DFT results

[r2SCAN+rVV10] otherwise H-terminated 4H-SiC(0001) with bilayer steps, reaction H2(g) + Cl* → H* + HCl(g) (exchange with a surface group; the two bonds swap partners) at a surface C atom at a step's edge, neighbouring C site occupied by H, cell area 2.62 nm² (remark: other bonds change too): H-C bond length of the newly formed bond in the product = 1.10 Å
[r2SCAN+rVV10] H-capped silicon (100)-(2×1) surface, one H on each atom of the dimers, reaction Si-H* + Ru(PhEt)(Et-chd) → Si-Ru(Et-chd)(PhEt·H)* (Ru(PhEt)(Et-chd) = (1-ethyl-1,4-cyclohexadiene)(ethylbenzene)ruthenium), slab cell with a surface area of 1.18 nm² (remark: the path runs on past a lower product): length of the new H-C bond in the product = 1.18 Å, length of the new Ru-Si bond in the product = 2.51 Å
[r2SCAN+rVV10] AlN(0001) with a mixed 3:1 NH₂:NH₃ termination, one group on every top Al atom, reaction N-H* + Ru(PhEt)(Et-chd) → N-Ru(Et-chd)(PhEt·H)* (Ru(PhEt)(Et-chd) = (1-ethyl-1,4-cyclohexadiene)(ethylbenzene)ruthenium), slab cell with a surface area of 1.00 nm² (remark: includes a surface proton's move; the polar slab has an unscreened field): length of the new H-C bond in the product = 1.09 Å, length of the new Ru-N bond in the product = 2.26 Å
[r2SCAN+rVV10] hydroxylated m-ZrO₂(-111) surface (4.5 bridging OH/nm²), reaction O-H* + Ru(chd)(CO)3 → O-Ru(CO)3(chd·H)* (Ru(chd)(CO)3 = tricarbonyl(1,3-cyclohexadiene)ruthenium), slab cell with a surface area of 1.33 nm²: length of the new H-C bond in the product = 1.09 Å, length of the new Ru-O bond in the product = 2.06 Å
[r2SCAN+rVV10] a-HfO₂ slab with 6.7 surface OH per nm², reaction O-H* + Ru(C6H6)(chd) → O-Ru(C6H6)(chd·H)* (Ru(C6H6)(chd) = (benzene)(1,3-cyclohexadiene)ruthenium), slab cell with a surface area of 1.19 nm² (remark: one patch of a glass that a learned potential made): length of the new H-C bond in the product = 1.09 Å, length of the new Ru-O bond in the product = 2.18 Å
[r2SCAN+rVV10] a-SiO₂ slab with 4.1 surface OH per nm², reaction O-H* + Ru(C6H6)(chd) → O-Ru(C6H6)(chd·H)* (Ru(C6H6)(chd) = (benzene)(1,3-cyclohexadiene)ruthenium), slab cell with a surface area of 1.45 nm² (remark: one patch of a glass that a learned potential made; the slab has a lower form): length of the new H-C bond in the product = 1.09 Å, length of the new Ru-O bond in the product = 2.16 Å
[r2SCAN+rVV10] amorphous Al2O3 with 7.2 OH per nm², carrying the product of Mo(C6H6)2 → Mo(C6H6)* + C6H6, reaction Mo(C6H6)* + H2 → MoH(C6H6·H)*, 1.11 nm² cell (remark: one patch of a glass that a learned potential made; the precursor's own reaction is doubtful; the slab has a lower form): length of the new H-C bond in the product = 1.09 Å, length of the new Mo-H bond in the product = 1.76 Å